Computed values

| formula | space group | case | theory | remark | result | experiment |
|---|---|---|---|---|---|---|
| Si | - | (110) facet, H-passivated thin film, t = 7.7 Å | DFT (PBEsol) | - | ionisation energy 4.73 eV | - |
| chalcopyrite BeN<sub>2</sub>Si | - | (110) facet, 5.8 Å thick layer | RPBE | - | CBM depth below vacuum 3.12 eV | - |
| rhombohedral AsBGaSb | R3m | - | DFT (PBEsol) | - | wavenumber of the lowest-lying optical phonon at the Brillouin zone centre (negative if imaginary) 69.43 cm⁻¹ | - |
| C54-Si<sub>2</sub>Ti | - | (001) facet, 8.5 Å thick layer | DFT (PBE) | - | vacuum work function 3.71 eV | Si2Ti (Fddd): work function 3.95 eV |
| trigonal AlAs<sub>6</sub>Ga<sub>2</sub>In<sub>3</sub> | P3m1 | - | DFT (LDA) | doubtful: it includes the strain energy of another functional's geometry | ΔE<sub>f</sub> -0.26 eV atom⁻¹ | - |
| BiSb3S3Te3 | - | neutral S-on-Te antisite (site 1 of 3) in a sheet, 20-atom cell | DFT (PBEsol) | doubtful | ionisation energy 5.60 eV | - |
| tetragonal Ir<sub>3</sub>V | I4/mmm | (100) facet, 3.8 Å thick layer | optB88-vdW | doubtful | DOS within ~0.2 eV of E<sub>F</sub> 1.157 states/eV per atom | - |
| K2AgAs | Cmcm | - | DFT (PBE) | doubtful | static dielectric constant ε<sub>0</sub> 12.7 | - |
| rhombohedral Cs<sub>2</sub>O<sub>6</sub>S<sub>2</sub>Zn | R-3m | - | PW91 | - | electron effective mass m* 0.54 m_0 | - |
| rhombohedral GeSb<sub>2</sub>Se<sub>2</sub>Te<sub>2</sub> | R-3m | - | DFT (LDA) | - | bulk modulus K 59 GPa | - |
| rhombohedral AlGa<sub>2</sub>In<sub>2</sub>Sb<sub>5</sub> | R3m | (11-20) facet, 4.5 Å thick layer | DFT (PBE) | - | computed minimum vertical band gap 1.326 eV | - |
| shcherbinaite (O<sub>5</sub>V<sub>2</sub>) | - | neutral vacancy on the vanadium sublattice (v<sub>V</sub>), supercell of 28 atoms | DFT (PBEsol) | - | net spin magnetization integrated over the cell 1 μ_B; largest local spin magnetic moment μ<sub>spin</sub> 0.333 μ_B | - |